First-principles data

Calculations on platinum bismuth antimonide (Pt2BiSb) (P-6m2, #187) with DFT (r2SCAN) yield a density of 13.61 g/cm³, an energy above competing phases of 22 meV/atom, a cohesive energy of 4.39 eV/atom and a states at Fermi level of 0.46 per eV per atom.
With DFT (r2SCAN), we obtain for fcc praseodymium (Fm-3m, #225) a density of 6.38 g/cm³, an energy above competing phases of 11 meV/atom and a states at Fermi level of 1.38 per eV per atom. When it is measured, the density is 6.805 g/cm³ (β, fcc, calculated from cell dimensions).
Calculations on the Zr-Cu-Al compound ZrCuAl2 (P4/mmm, #123) with DFT (r2SCAN) yield a density of 5.34 g/cm³, a cohesive energy of 4.64 eV/atom and a states at Fermi level of 0.356 per eV per atom.
Calculations on magnesium gallium oxide (Mg6Ga7O16) (I-43d, #220) with DFT (r2SCAN) yield a density of 3.70 g/cm³, an energy above competing phases of 235 meV/atom, a cohesive energy of 4.84 eV/atom and a states at Fermi level of 0.05 per eV per atom.
Calculations on the Y-Pd-Zn compound Y6Pd2Zn (Immm, #71) with DFT-PBEsol yield a density of 5.98 g/cm³, an energy above competing phases of 14 meV/atom and a states at Fermi level of 1.05 per eV per atom.
Calculations on MgIn2Se2S2 (R-3m) with r2SCAN+rVV10 yield a density of 4.43 g/cm³, an energy above competing phases of 9 meV/atom and a cohesive energy of 3.65 eV/atom.
With r2SCAN+rVV10, we obtain for potassium magnesium antimonide (KMgSb) (P4/nmm, #129) a density of 3.27 g/cm³, an energy above competing phases of -128 meV/atom and a cohesive energy of 2.59 eV/atom.
With DFT (r2SCAN), we obtain for CeCo4B4-type Rh4YB4 a density of 8.64 g/cm³, an energy above competing phases of 19 meV/atom, a cohesive energy of 6.27 eV/atom and a states at Fermi level of 0.47 per eV per atom.
Calculations on Ta3SiTe6 (Pnma) with r2SCAN+D4 yield a density of 8.42 g/cm³, an energy above competing phases of -1 meV/atom and a states at Fermi level of 0.37 per eV per atom.
With DFT (r2SCAN), we obtain for Sr3CaSi2O8 (C2/c) a density of 4.14 g/cm³, an energy above competing phases of 11 meV/atom and a cohesive energy of 6.12 eV/atom.
With DFT (r2SCAN), we obtain for tricadmium silicate (P4/nmm, #129) a density of 6.35 g/cm³, an energy above competing phases of 1 meV/atom and a cohesive energy of 4.32 eV/atom.
Calculations on the La-Ni-Cu-Al compound LaNi2Cu2Al (Cmmm, #65) with DFT (r2SCAN) yield a density of 7.34 g/cm³, an energy above competing phases of 32 meV/atom, a cohesive energy of 4.44 eV/atom and a states at Fermi level of 0.58 per eV per atom.
Calculations on IrSbS (Pca21) with DFT (r2SCAN) yield a density of 10.25 g/cm³, an energy above competing phases of -108 meV/atom and a cohesive energy of 4.79 eV/atom. Measurements on IrSbS (pyrite type, P213) find a density of 10.45 g/cm³ (298 K, ordered, X-ray density).
With DFT (r2SCAN), we obtain for the Ru-Cu-Ga compound RuCuGa2 (Cmme, #67) a density of 9.43 g/cm³, an energy above competing phases of 45 meV/atom, a cohesive energy of 4.25 eV/atom and a states at Fermi level of 0.31 per eV per atom.
Calculations on ilmenite-type MnSnO3 (R-3) with DFT (r2SCAN) yield a density of 6.12 g/cm³, an energy above competing phases of 33 meV/atom and a cohesive energy of 4.88 eV/atom.
With DFT-PBEsol, we obtain for Fe8Ni (I4/mmm) a density of 8.45 g/cm³, an energy above competing phases of 71 meV/atom and a states at Fermi level of 1.08 per eV per atom.
With DFT (r2SCAN), we obtain for Mg2Ir5GeB2 (P4/mbm) a density of 14.19 g/cm³, an energy above competing phases of -77 meV/atom, a cohesive energy of 6.08 eV/atom and a states at Fermi level of 0.12 per eV per atom.
With DFT (r2SCAN), we obtain for terbium nickel arsenide (TbNiAs) (P-6m2, #187) a density of 8.86 g/cm³, an energy above competing phases of 37 meV/atom and a states at Fermi level of 0.49 per eV per atom.
With DFT (r2SCAN), we obtain for the Sr-Ni compound Sr2Ni (C2/m, #12) a density of 3.44 g/cm³, an energy above competing phases of 26 meV/atom, a cohesive energy of 2.75 eV/atom and a states at Fermi level of 0.63 per eV per atom.
Calculations on 1T-titanium disulfide (P-3m1, #164) with r2SCAN+rVV10 yield a density of 3.22 g/cm³, an energy above competing phases of -28 meV/atom and a cohesive energy of 5.19 eV/atom. Experimentally, it has a density of 3.21 g/cm³ (polycrystal) and a cohesive energy of 4.94 eV per atom (heats of formation).
With DFT (r2SCAN), we obtain for RbLiMoO4 (Cc) a density of 3.25 g/cm³, an energy above competing phases of -13 meV/atom and a cohesive energy of 5.07 eV/atom.
Calculations on the Sc-Ag-In compound Sc4Ag3In (R-3m, #166) with DFT (r2SCAN) yield a density of 6.24 g/cm³, an energy above competing phases of 14 meV/atom, a cohesive energy of 3.73 eV/atom and a states at Fermi level of 0.76 per eV per atom.
Calculations on Ba4Sb2O (I4mm, #107) with r2SCAN+rVV10 yield a density of 5.33 g/cm³, an energy above competing phases of -66 meV/atom and a cohesive energy of 4.29 eV/atom.
With rev-vdW-DF2, we obtain for magnesium indium telluride (R-3m, #166) a density of 5.24 g/cm³ and an energy above competing phases of 13 meV/atom. Experiment gives MgIn2Te4 (β-Cu2HgI4 type, I-42m) a density of 5.39 g/cm³.